DFT results

- HfZrO4 in Pc, F on O's site next to F on O's site, polar orthorhombic phase, Hf and Zr in alternate (001) planes, charge -2, on the O site with 2 Zr at 2.04 to 2.16 Å and 1 Hf at 2.13 Å and the O site with 2 Zr at 2.03 to 2.16 Å and 1 Hf at 2.13 Å: r2SCAN (remark: such values missed their lab check, which had only other elements) Zr 3d initial-state CLS (binding-energy scale, perfect-crystal reference) of one atom at a distance of 1.9 Å from the defect centre -1.46 eV, Hf 4f initial-state CLS (binding-energy scale, perfect-crystal reference) of one atom at a distance of 2.2 Å from the defect centre -0.01 eV, Zr 3d initial-state CLS (binding-energy scale, perfect-crystal reference) of one atom at a distance of 2.7 Å from the defect centre -1.19 eV, Hf 4f initial-state CLS (binding-energy scale, perfect-crystal reference) of one atom at a distance of 2.9 Å from the defect centre -0.07 eV, Zr 3d initial-state CLS (binding-energy scale, perfect-crystal reference) of one atom at a distance of 3.5 Å from the defect centre -0.07 eV, Hf 4f initial-state CLS (binding-energy scale, perfect-crystal reference) of one atom at a distance of 3.8 Å from the defect centre -0.46 eV
- hexafluoroacetylacetone (enol) adsorbed on θ-TaN(0001), with a full layer of NH in the places of the next N, coverage 1.12 per nm², intact: r2SCAN+rVV10 (remark: an idealized termination) net Bader charge of the adsorbate -0.30 e, change in work function on adsorption (ΔΦ) 1.03 eV
- W6/Mo(110), putative global minimum, unreacted with the surface: PBEsol (remark: the same calculation in r2SCAN+rVV10 missed its lab check) energy released per atom when isolated adatoms aggregate into the cluster (positive if exothermic) 0.74 eV, E_(N−1) + E_1 − E_N (adsorbed clusters and isolated adatom) 1.39 eV, formation energy per metal atom (reference: bulk metal) 1.06 eV, E_b/n relative to isolated gas-phase atoms (positive = bound) 8.08 eV, dissociation energy into adsorbed 4-atom and 2-atom clusters 1.43 eV, dissociation energy into adsorbed 3-atom and 3-atom clusters 2.01 eV
- a-SiO2 with an OH site density of 4.1 sites/nm², SiCl4 adsorbed, 1.45 nm² supercell: rev-vdW-DF2//r2SCAN+rVV10 (remark: not checked against measurements; one patch of a glass that a learned potential made; the reference surface relaxed to a lower form; the slab has a lower form) E_ads of the molecule (negative = bound) -0.54 eV
- neutral Al–O bond hydrolysis in AlF2(H2O)–OAl(OH)2(H2O) (Al2O3 cluster model) in water, hydrolysis in pure H₂O, 3 explicit waters in addition to the reactants: PBE0-D3(BJ)/SMD//B3LYP-D4 (remark: this method missed its lab check; the change with temperature is unreliable; the metal has fewer neighbors than in many solids, so may react far more easily than its film; the metal may hold too few waters; ωB97M-V's barriers on metals are below measured ones; forms with a further bridge, which can be much lower, were left out) log10 of the Eyring rate constant per bond (s⁻¹) in pure water at 80 °C 5.7, log10 of the Eyring rate constant per bond (s⁻¹) in pure water at 160 °C 6.9
- aqueous cleavage of the Si-O bond of Si(OH)2-O in the ring Si(OH)2O(SiH2O)3 (a cluster model of SiO2) by HF, 3 additional explicit water molecules, 1 M etchant, associative mechanism: PBE0-D3(BJ)/SMD//B3LYP-D4 (remark: this method missed its lab check) G(reactant complex) − G(separated reactants) at 25 °C 18.3 kJ mol⁻¹, G_rel of the 1st TS (Si–F formation with 2-fold H transfer, 25 °C, separated reactants as reference) 58.0 kJ mol⁻¹, ΔG(INT1, adduct) at 25 °C relative to separated reactants 40.6 kJ mol⁻¹, ΔG(separated reactants → TS2) at 25 °C (H transfer) 45.3 kJ mol⁻¹, G(INT2, adduct) − G(separated reactants) at 25 °C 49.2 kJ mol⁻¹, G_rel of the 3rd TS (Si-O bond-breaking step, T = 25 °C, zero at isolated reactants) 50.1 kJ mol⁻¹
- rhombohedral IGZO (ZnInGaO4) in No. 160, substitutional Gd on the Ga site (GdGa): r2SCAN distance between Gd and its nearest neighbor O in the 0 charge state 2.13 Å, off-centre displacement of the Gd atom at charge 0 0.07 Å
- gas-phase dissociative ionization e⁻ + InF3(NCMe) → InF3⁺ + MeCN + 2 e⁻, NCMe: acetonitrile: PBE0-D3(BJ)//ωB97X-D3(BJ) (remark: not checked against measurements) thermochemical reaction threshold ΔE(0 K) 13.87 eV